Simulation summary

crystal, space group, system, functional, remark, result
gas-phase reaction GeH3(SiH3) → GeH2(SiH3) + H, -, -, a collision-limit estimate on ωB97M(2)//PBE0-D3(BJ), not checked against measurements, "maximum possible log10 k∞ at 200 °C, k∞ in s⁻¹ -20.8; maximum possible log10 k∞ at 300 °C, k∞ in s⁻¹ -14.1; maximum possible log10 k∞ at 400 °C, k∞ in s⁻¹ -9.5"
a-HfO₂ (6.7 OH/nm²), -, "reaction [C2H3O2]* + Ru(tmm)(CO)3 → [C2H3O2]Ru(tmm)(CO)2* + CO (Ru(tmm)(CO)3 = tricarbonyl(trimethylenemethane)ruthenium) at a full inhibitor layer of acetic acid (bound by AcOH + OH* → C2H3O2* + H2O; 6.7 per nm²), 1.19 nm² surface unit cell", r2SCAN+rVV10, an unconfirmed saddle; one patch of a glass that a learned potential made, interatomic distance between the reacting ruthenium and oxygen atoms at the transition state 2.63 angstrom; interatomic distance between the reacting ruthenium and carbon atoms at the transition state 2.62 angstrom
"a-SiCN:H (39 at.% H, Si₃₆N₂₂C₂₈H₅₄)", -, "reaction Si-H + H2 → Si-H + H2 of one molecule with one Si-H bond, cleavage of one 1.48 Å bond chosen for a low-lying transition state, between an attacked Si bonded to 1 H and 3 C and a leaving H bonded to 1 Si", r2SCAN+rVV10, "the glass is a bond-switching model; an exchange, so it measures only a rearrangement of the glass", ΔZPE of reaction (free gas + empty glass → reacted glass + gas-phase by-product) 0.00 eV
atomic Si adsorbed on Si-terminated CoSi2(111) precovered with 16.1 Si per nm², -, 1.49 nm² surface supercell, rev-vdW-DF2, this method missed its lab check on clean surfaces; the clean surface's cell may differ in width, change in E_ads with respect to the pristine surface (positive = less strongly bound) 0.53 eV
beta-Si3N4, P63/m, Ti on Si's site, DFT-HSE06, the carriers may be the host's own; a charge may not be stable; a further charge may be stable; this method missed its lab check, q_min (lowest stable charge state) -2 e
pristine (010) facet of Pnma NiSi (smallest lattice constant b), -, "C atom (in CH3; bonded to 3 H, and to Si of the surface) of reacted ZnMe2 (split into CH3Zn (on Ni and Si) and CH3 (on Si)), adsorption density 0.89 nm⁻²", r2SCAN+rVV10, "the thin slab distorts; the surface is metastable, as it has a lower form; other products may be lower", interatomic distance between bonded C and H atoms 1.09 angstrom; distance from adsorbate C to the bonded surface Si atom 1.89 angstrom; vertical distance above the highest heavy atom of the adsorbate-free surface 1.9 angstrom
a-SiOₓ with x = 1.5 and one extra Na atom, -, midgap Fermi level, PBEsol on r2SCAN geometries, not checked against measurements; the glass is a bond-switching model, thermodynamically stable charge state 1 e
amorphous oxide with a metal composition of In:Ga:Zn = 1:1:2, -, "Zn atom (neighbours O at 1.97, 2.01, 2.01 and 2.05 Å; H at 1.76 Å; nearest metal Zn at 2.97 Å; 1.76 Å from the defect) at interstitial H (charge 0; as H on metal; nearest metals Zn at 1.8 Å, Zn at 2.4 Å, Zn at 2.4 Å, Zn at 2.7 Å and Zn at 3.1 Å)", LAK on r2SCAN geometries, a learned potential made the glass; this form is never the stable one in HSE06, s-channel spin population in the atom's projector augmented-wave sphere -0.014 electrons; atomic p spin population (PAW sphere) -0.003 electrons; d-orbital spin population in the atom's PAW sphere 0.081 electrons
gas-phase dissociative electron attachment e⁻ + n-C3F7OCF=CF2 → CF3CFCF2OCFCF2 + F⁻, -, parent molecule: perfluoro(propyl vinyl ether), r2SCAN-D4//ωB97X-D3(BJ), not checked against measurements, thermodynamic threshold (T = 0 K) 1.54 eV
zinc blende SiC, -, C-site Sc (Sc_C), G₀W₀@r2SCAN + r2SCAN relaxation energies, less sure for a partly filled d or f shell; not converged with the cell's size; not checked against measurements, (2+/+) thermodynamic transition level above the valence band edge 1.23 eV
amorphous oxide with a metal composition of In:Ga:Zn = 2:1:2, -, "O atom (bonded to 1 In and 3 Zn; 3.81 Å from the defect) at an O vacancy holding one H (charge -1; as H on metal; the missing O was bonded to 2 In and 2 Zn; nearest metals In at 2.2 Å, In at 2.2 Å, Zn at 2.5 Å, Zn at 2.9 Å and Zn at 3.0 Å)", DFT-r2SCAN, "such values missed their lab check; a learned potential made the glass; it may ionize in a larger cell; metals trap two of the electrons, and in HSE06 such forms are almost never as stable as charge +1; includes a lasting rearrangement of the glass", C_Q(¹⁷O) 1.30 MHz; asymmetry parameter η of the electric field gradient tensor 0.11
a single Ru adatom on Ti(0001) under 1.5% of biaxial tension, -, -, DFT-PBEsol, -, nearest-neighbor Ti distance at the lowest-energy site 2.32 angstrom; zad − z_top(clean) at the lowest-energy site 1.54 angstrom; magnitude of the adatom's Hirshfeld magnetic moment (spin only) at the lowest-energy site 0.00 μ_B
a (111) superlattice of perovskite SrTiO3 and LaScO3, -, "1 and 1 cation planes in turn, stress-free, space group Pc, pseudocubic axes a ≤ b ≤ c, single domain at 0 K and fixed strain", r2SCAN+rVV10 with PBEsol's Born charges and ε∞, "this method missed its lab check; the cell is polar, so this may be a frozen ferroelectric's response; omits the quantum motion that keeps real SrTiO3 non-polar", smallest eigenvalue of the static dielectric tensor 37.9; middle eigenvalue of the static dielectric tensor 41.9; largest principal zero-frequency dielectric constant 43.6
reaction Rh(Me-amd)* → Rh(CH3NC(CH3)NCH2)* + H* on Al/Rh-terminated RhAl(110), -, "Me-amd: N,N'-dimethylacetamidinate", RPBE//rev-vdW-DF2, "the barrier may be too low, as DFT didn't follow the whole path", activation energy from the adsorbed reactant 0.41 eV
gaseous CF2ClCF2Cl, -, "name: 1,2-dichlorotetrafluoroethane", r2SCAN-D4//ωB97X-D3(BJ), this method's mean absolute error is over its lab check's limit, ionization energy without geometry relaxation 11.63 eV
InGaZnO₄, P2/m, "defect pair of an In-site vacancy and Ga-site Al (V_In–Al_Ga), ordered Ga/Zn rows, defect charge -3, site: In, nearest neighbors: 6 × O at 2.15–2.21 Å", DFT-r2SCAN, -, "O Bader charge (one atom, 3.1 Å from the defect center) -1.44 e; O Bader charge (one atom, 3.2 Å from the defect center) -1.26 e; O Bader charge (one atom, 3.3 Å from the defect center) -1.29 e; In Bader charge (one atom, 3.7 Å from the defect center) 1.93 e; O Bader charge (one atom, 3.8 Å from the defect center) -1.37 e; O Bader charge (one atom, 4.2 Å from the defect center) -1.29 e"
the reaction TiCl* + H* → Ti* + HCl* on Si-terminated TiSi(210) (axes b < c < a), -, -, rev-vdW-DF2, this method puts whole depositions too far uphill, ΔE of reaction with adsorbates at infinite separation 2.30 eV
tellurantimony (Sb₂Te₃), -, "Sb-site P (P_Sb), Δμi = 0 for all elements, relative to the elemental phases", DFT-HSE06, an unsure finite-size correction; not checked against measurements, midgap formation energy 0.88 eV; thermodynamically stable charge state at EF = E_VBM + Eg/2 0.00 e; charge-state 0 formation energy (EF at the VB maximum) 0.88 eV
polar orthorhombic Hf₀.₅Zr₀.₅O₂ (space group 29) with a cation-site Ge fraction of 18.8%, -, "cell and ions relaxed to zero stress, single Hf₁₃Zr₁₃Ge₆O₆₄ SQS cell", r2SCAN+rVV10, the polar phase is strongly distorted, mass per unit volume 7.757 g/cm^3
gaseous Ir(C2H4)2(CH3O), -, -, ωB97X-D3(BJ), -, μ_tot 1.19 D
free-standing (101) slab of polar orthorhombic (Pca21) ZrO₂ with 8 cation layers, -, "polar axis along c, N-for-O substitution on the positive face and H⁺ adsorption on the negative face, 1 of each per 37 Å² cell", r2SCAN+rVV10, not checked against measurements, mean metal–ligand bond distance ⟨d⟩ in metal layer 7 numbered from the positive polar face 2.139 angstrom; mean metal–ligand bond distance ⟨d⟩ in metal layer 8 numbered from the positive polar face 2.078 angstrom
gas-phase dissociation Li(dmae) → Li + dmae, -, dmae: 2-dimethylaminoethoxo, PBE0-D3(BJ)//ωB97X-D3(BJ), not checked against measurements, bond dissociation energy (BDE) at 0 K 3.92 eV
neutral Ar atom interacting with a neutral W atom in vacuum, -, "lowest-energy state found, classical scattering from the repulsive branch, as a function of c.m. collision energy", scalar-relativistic MP2, not checked against measurements, momentum-transfer cross section at 100 eV 4.25 Å²; momentum-transfer cross section at 300 eV 2.61 Å²; momentum-transfer cross section at 1000 eV 1.40 Å²; momentum-transfer cross section at 3000 eV 0.725 Å²
gas-phase dissociative ionization e⁻ + TaF5(OMe2) → TaF5 + Me2O⁺ + 2 e⁻, -, -, PBE0-D3(BJ)//ωB97X-D3(BJ), not checked against measurements, thermodynamic threshold (T = 0 K) 10.59 eV
"WSi₂ (C11b), (114)[1-10] symmetric tilt GB, P on W site", -, solute concentration at the boundary of 1 atom/0.82 nm², DFT-r2SCAN, not checked against measurements, "change in Griffith work of interfacial separation per solute atom (Rice-Wang, negative if embrittling), solute at the energetically preferred site on either fracture surface -2.70 eV; change in work of separation per unit area (solute at its most stable site on either fracture surface) -0.53 J m-2; E(solute at its most stable site on either fracture surface) − E(solute substituted in bulk WSi₂) -5.24 eV"
gas-phase dissociation SnMeBr → SnMe + Br, -, -, CCSD(T)//ωB97X-D3(BJ), not checked against measurements, bond dissociation energy (BDE) at 0 K 3.41 eV
Si(100)-(2×1):H with one H on each dimer atom, -, "etch step (*Si)2(*SiH)SiH + H2O(g) + H2O(g) → (*Si)(*SiH)SiH(OH) + *SiH + H2O(g) (H2O breaking the Si-Si back bond, with a second H2O as the proton's relay), surface unit cell of 1.18 nm²", HSE06-D3(BJ)//r2SCAN+rVV10, r2SCAN+rVV10 missed its lab check on barriers, "activation energy from the adsorbed state 1.69 eV; transition-state energy vs. reactants at infinite separation 1.10 eV; reverse barrier from the adsorbed products 1.39 eV; maximum energy climb along the path through desorption, from any state to a later one 1.69 eV"
amorphous oxide with a metal composition of In:Ga:Zn = 3:1:2, -, "O atom (neighbours Ga at 1.84 Å (which has 4 O), Zn at 1.94 Å (4 O), In at 2.13 Å (6 O)), quenched, defect-free, sample ID 2, 1 eV broadening applied, energy calibrant: measured ZnO peak", LAK with a full core hole on r2SCAN geometries, such values missed their lab check; a learned potential made the glass, "O K-edge onset energy (σ = 0.25 Mb) 532.14 eV; center of gravity of the O K-edge absorption from 528 to 548 eV 538.37 eV; X-ray absorption peak energy Ep (O K edge, 1st of 3 peaks) 534.1 eV; absorption peak position E_peak at the O K edge (peak 2 of 3) 536.9 eV; O K-edge absorption peak energy (3rd of 3 peaks) 540.2 eV"
amorphous In-Zn mixed oxide with a molar In-to-Zn ratio of 1:1, -, "O atom (of a hydroxyl; neighbours Zn at 2.04 Å (which has 4 O), Zn at 2.05 Å (4 O), In at 2.24 Å (6 O); H at 0.970 Å; 0.97 Å from the defect) at interstitial H (charge +1; as a hydroxyl; nearest metals Zn at 2.5 Å, Zn at 2.5 Å, In at 2.8 Å, In at 2.9 Å and In at 3.1 Å), smeared by 1 eV, energy axis anchored to the peak position measured for ZnO", LAK with a full core hole on r2SCAN geometries, not checked against measurements; a learned potential made the glass, O K-edge σ_abs at peak 1 of 3 1.33 Mb; O K-edge XAS peak cross-section (peak 2 of 3) 1.12 Mb; maximum cross-section of the 3rd of 3 peaks in the O K-edge absorption spectrum 0.44 Mb
zinc blende AlN with Ca on 25% of the cation sites and Hf on 25% of the cation sites, -, "stress-free, one quasi-random Al24Ca12Hf12N48 cell", DFT-PBEsol, not checked against measurements, energy above the wurtzite phase 134.1 meV per formula unit
glassy Ga₂O₃, -, "one H2 molecule, most favorable site in one cell, center to nearest glass atom 2.66 Å before insertion, shortest contact after insertion 2.35 Å for H–O, no thermal motion", r2SCAN+rVV10, "a learned potential made the glass; for the intact gas, which may also react with the glass", "ω_harm of the guest (highest mode, fixed host) 4260 1/cm; harmonic wavenumber ν̃ of the 2nd highest guest mode in a rigid glass matrix 490 1/cm; 3rd highest harmonic frequency from the guest-only partial Hessian 400 1/cm; harmonic vibrational frequency of the guest's 4th highest mode with the glass atoms frozen 350 1/cm; harmonic vibrational frequency of the guest's 5th highest mode with the glass atoms frozen 310 1/cm; harmonic vibrational frequency of the guest's 6th highest mode with the glass atoms frozen 230 1/cm"
CH₂CH₂OH* → CH₂CHOH* + H* on Mo(110), -, -, r2SCAN+rVV10//rev-vdW-DF2, the same calculation in rev-vdW-DF2 missed its lab check, activation energy from the adsorbed reactant 0.32 eV